DFT results

Tl<sub>2</sub>UO<sub>2</sub>S<sub>2</sub> (C2/m)
functional: r2SCAN shifted to the HSE06 gap + spin-orbit coupling
computed energy difference ΔE (absorption onset minus band gap): 0.51 eV
threshold energy for direct absorption of 10 per micrometer: 2.45 eV
direct optical absorption coefficient α at λ = 589 nm: 1.7 per μm
ideal PCE at 0.5 μm absorber thickness (direct transitions only): 15.3 %

Tl<sub>2</sub>PdF<sub>5</sub> (P4/mmm)
functional: r2SCAN shifted to the HSE06 gap
computed energy difference ΔE (absorption onset minus band gap): 0.30 eV
threshold energy for direct absorption of 10 per micrometer: 3.01 eV
direct optical absorption coefficient α at λ = 589 nm: 0.00 per μm
ideal PCE at 0.5 μm absorber thickness (direct transitions only): 4.0 %

Hg(SeH)Br (Cm)
functional: r2SCAN+rVV10 shifted to the HSE06 gap
computed energy difference ΔE (absorption onset minus band gap): 0.06 eV
threshold energy for direct absorption of 10 per micrometer: 2.68 eV
direct optical absorption coefficient α at λ = 589 nm: 0.00 per μm
ideal PCE at 0.5 μm absorber thickness (direct transitions only): 18.4 %

Ag<sub>2</sub>GeTe<sub>3</sub> (Cmc2<sub>1</sub>)
functional: r2SCAN+rVV10 shifted to the HSE06 gap
computed energy difference ΔE (absorption onset minus band gap): 0.04 eV
threshold energy for direct absorption of 10 per micrometer: 1.32 eV
direct optical absorption coefficient α at λ = 589 nm: 25 per μm
ideal PCE at 0.5 μm absorber thickness (direct transitions only): 22.5 %

K2LiRuF6 (I4/mmm)
functional: r2SCAN shifted to the HSE06 gap
computed energy difference ΔE (absorption onset minus band gap): 1.43 eV
threshold energy for direct absorption of 10 per micrometer: 7.17 eV
direct optical absorption coefficient α at λ = 589 nm: 0.00 per μm
ideal PCE at 0.5 μm absorber thickness (direct transitions only): 0.5 %

HgNpSnCl<sub>6</sub> (P312)
functional: r2SCAN+rVV10 shifted to the HSE06 gap
computed energy difference ΔE (absorption onset minus band gap): 0.10 eV
threshold energy for direct absorption of 10 per micrometer: 1.72 eV
direct optical absorption coefficient α at λ = 589 nm: 0.00 per μm
ideal PCE at 0.5 μm absorber thickness (direct transitions only): 21.9 %

Cs<sub>2</sub>Cd<sub>2</sub>Po<sub>2</sub>S (C2/m)
functional: r2SCAN shifted to the HSE06 gap + spin-orbit coupling
computed energy difference ΔE (absorption onset minus band gap): 0.13 eV
threshold energy for direct absorption of 10 per micrometer: 2.17 eV
direct optical absorption coefficient α at λ = 589 nm: 8.5 per μm
ideal PCE at 0.5 μm absorber thickness (direct transitions only): 29.9 %

K<sub>2</sub>SrF<sub>6</sub> (P-1)
functional: r2SCAN shifted to the HSE06 gap
computed energy difference ΔE (absorption onset minus band gap): 0.03 eV
threshold energy for direct absorption of 10 per micrometer: 3.37 eV
direct optical absorption coefficient α at λ = 589 nm: 0.00 per μm
ideal PCE at 0.5 μm absorber thickness (direct transitions only): 1.9 %

Rb<sub>2</sub>K<sub>5</sub>O<sub>2</sub>Br<sub>3</sub> (I4/mmm)
functional: r2SCAN+rVV10 shifted to the HSE06 gap
computed energy difference ΔE (absorption onset minus band gap): 0.19 eV
threshold energy for direct absorption of 10 per micrometer: 5.58 eV
direct optical absorption coefficient α at λ = 589 nm: 0.00 per μm
ideal PCE at 0.5 μm absorber thickness (direct transitions only): 14.5 %

K<sub>6</sub>RhF<sub>12</sub> (P-1)
functional: r2SCAN shifted to the HSE06 gap
computed energy difference ΔE (absorption onset minus band gap): 0.25 eV
threshold energy for direct absorption of 10 per micrometer: 3.00 eV
direct optical absorption coefficient α at λ = 589 nm: 0.00 per μm
ideal PCE at 0.5 μm absorber thickness (direct transitions only): 7.1 %

Na<sub>3</sub>Sr<sub>3</sub>Bi<sub>2</sub>P (P-62m)
functional: r2SCAN+rVV10 shifted to the HSE06 gap
computed energy difference ΔE (absorption onset minus band gap): 0.33 eV
threshold energy for direct absorption of 10 per micrometer: 2.03 eV
direct optical absorption coefficient α at λ = 589 nm: 10 per μm
ideal PCE at 0.5 μm absorber thickness (direct transitions only): 26.6 %

MoCr<sub>2</sub>Si<sub>6</sub> (C222)
functional: r2SCAN shifted to the HSE06 gap
computed energy difference ΔE (absorption onset minus band gap): 0.43 eV
threshold energy for direct absorption of 10 per micrometer: 1.77 eV
direct optical absorption coefficient α at λ = 589 nm: 24 per μm
ideal PCE at 0.5 μm absorber thickness (direct transitions only): 21.3 %

NaLi3Pa2Se6 (C2/m)
functional: r2SCAN shifted to the HSE06 gap
computed energy difference ΔE (absorption onset minus band gap): 0.07 eV
threshold energy for direct absorption of 10 per micrometer: 3.98 eV
direct optical absorption coefficient α at λ = 589 nm: 2.8 per μm
ideal PCE at 0.5 μm absorber thickness (direct transitions only): 19.2 %

Cs2BaUSe4 (#10)
functional: r2SCAN+rVV10 shifted to the HSE06 gap
computed energy difference ΔE (absorption onset minus band gap): 0.33 eV
threshold energy for direct absorption of 10 per micrometer: 3.29 eV
direct optical absorption coefficient α at λ = 589 nm: 0.00 per μm
ideal PCE at 0.5 μm absorber thickness (direct transitions only): 8.4 %

SrY<sub>2</sub>RhO<sub>6</sub> (P2<sub>1</sub>/c)
functional: r2SCAN shifted to the HSE06 gap
computed energy difference ΔE (absorption onset minus band gap): 0.01 eV
threshold energy for direct absorption of 10 per micrometer: 2.02 eV
direct optical absorption coefficient α at λ = 589 nm: 10 per μm
ideal PCE at 0.5 μm absorber thickness (direct transitions only): 20.7 %

HgAsO<sub>3</sub> (P-31m)
functional: r2SCAN shifted to the HSE06 gap
computed energy difference ΔE (absorption onset minus band gap): 0.36 eV
threshold energy for direct absorption of 10 per micrometer: 4.02 eV
direct optical absorption coefficient α at λ = 589 nm: 0.00 per μm
ideal PCE at 0.5 μm absorber thickness (direct transitions only): 4.9 %